First-principles data

| formula | case | theory | remark | result |
|---|---|---|---|---|
| SiF2CH3(a) → SiFCH3(a) + F(a) on the Ru(0001) facet | - | optB88-vdW//rev-vdW-DF2 | not checked against measurements | reaction energy with each species adsorbed separately 0.73 eV |
| amorphous MoO3 with 4.1 × 10¹⁴ OH/cm² (model of Mo native oxide) | reaction O-H* + HfCpCl3 → O-HfCl3* + CpH (HfCpCl3 = trichloro(cyclopentadienyl)hafnium), 1.46 nm² cell | optB88-vdW//r²SCAN+rVV10 | not checked against measurements; one patch of a glass that a learned potential made | ΔE_rxn (separated reactants → adsorbed products) -0.76 eV; energy of the separated products relative to the separated reactants -0.31 eV; overall reaction energy, separated reactants to separated products (annealed surface) -0.58 eV; desorption energy of the gaseous by-product 0.45 eV |
| a-HfO2 (6.7 OH/nm²) | reaction O-H* + HfCp2Me2 → O-Hf(C5H5)2Me* + CH4 (HfCp2Me2 = bis(cyclopentadienyl)dimethylhafnium) at a full inhibitor layer of butanethiol (bound by BuSH + OH* → C4H9S* + H2O; 3.3 per nm²), less one molecule per cell,, 1.19 nm² cell | HSE06-D3(BJ)//r²SCAN+rVV10 | not checked against measurements; one patch of a glass that a learned potential made | ΔE_rxn (separated reactants → adsorbed products) -2.69 eV; energy of the separated products relative to the separated reactants -2.57 eV |
| CH2CN(a) → CHCN(a) + H(a) on the W(110) facet | - | RPBE//rev-vdW-DF2 | not checked against measurements | reaction energy with each species adsorbed separately -0.13 eV |
| CH3C(CH)NH2(a) → CH3C(C)NH2(a) + H(a) on the Rh(111) facet | - | r²SCAN+rVV10//rev-vdW-DF2 | not checked against measurements; the slab's lower magnetic state isn't used | reaction energy with each species adsorbed separately -0.23 eV |
| SiF3I* → SiF3* + I* on the Si/Ti-terminated C54-TiSi2(131) surface (lattice parameters a < b < c) | - | optB88-vdW//rev-vdW-DF2 | not checked against measurements | reaction energy with each species adsorbed separately -1.87 eV |
| elementary step SiHBr2* + * → SiHBr* + Br* on tetragonal WSi2(112) with Si termination | - | optB88-vdW//rev-vdW-DF2 | not checked against measurements; the surface itself rearranges | reaction energy with each species adsorbed separately -0.41 eV |
| the reaction MoCl5* → MoCl4* + Cl* on Si-terminated tetragonal MoSi2(112) | - | RPBE//rev-vdW-DF2 | this method puts whole depositions too far uphill | reaction energy with each species adsorbed separately -0.71 eV |
| reaction MoHCp2* → MoCp2* + H* on Mo(110) | - | r²SCAN+rVV10//rev-vdW-DF2 | this method puts whole depositions too far uphill | reaction energy with each species adsorbed separately -0.17 eV |
| HfAl2O5 in the amorphous state | reaction Hf-O + HF → Hf-F + H-O of one molecule with one Hf-O bond, lowest found in a search over such bonds | r²SCAN+rVV10 | this method missed its lab check on reaction energies; a learned potential made the glass; the search is unsure in glasses with a metal; the attacked bond doesn't fully break | reaction energy relative to the gas-phase molecule and the pristine glass (negative = exothermic) -1.45 eV |
| a-SiCN:H (39 at.% H, Si36N22C28H54) | reaction Si-N + CH3OH → Si-OCH3 + H-N of one molecule with one Si-N bond, mean over 3 typical bonds | r²SCAN+rVV10 | this method missed its lab check on reaction energies; the glass is a bond-switching model; at some sites the attacked bond doesn't fully break | reaction energy relative to the gas-phase molecule and the pristine glass (negative = exothermic) 0.90 eV |
| SiHCl(a) → SiCl(a) + H(a) on the Ni(111) facet | - | rev-vdW-DF2 | not checked against measurements | reaction energy with each species adsorbed separately -0.69 eV |
| H-covered Si(001)-2×1 | reaction SiH3(g) + H* → SiH4(g) (abstraction by a radical) at a surface Ge atom next to Si, 2.36 nm² cell | HSE06-D3(BJ)//r²SCAN+rVV10 with a CCSD(T) cluster correction | not checked against measurements | overall reaction energy, from separated reactants to separated products -0.84 eV; energy change from separated reactants to products still adsorbed on the surface -1.12 eV; desorption energy of the gaseous product 0.28 eV |
| PFO(a) → PF(a) + O(a) on the Ir(111) facet | - | optB88-vdW//rev-vdW-DF2 | not checked against measurements | reaction energy with each species adsorbed separately 0.38 eV |
| the reaction NH3* + I* → NH2* + HI* on Al-terminated Al3Ti(110) | - | r²SCAN+rVV10//rev-vdW-DF2 | not checked against measurements | reaction energy with each species adsorbed separately 1.15 eV |
| AlN(0001) surface with hydrogen adatoms | reaction Mg(C5H5)2(g) + H* → MgC5H5* + C5H6(g) (exchange with a surface group; the molecule's C atom bonds to the surface group's H atom, and the rest of the molecule stays on the surface) at a surface Al atom, H on three top atoms in four, 1.00 nm² cell | RPBE//r²SCAN+rVV10 | not checked against measurements; other bonds change too; the product isn't quite the equation's | overall reaction energy, from separated reactants to separated products 1.04 eV; desorption energy of the gaseous product 2.00 eV |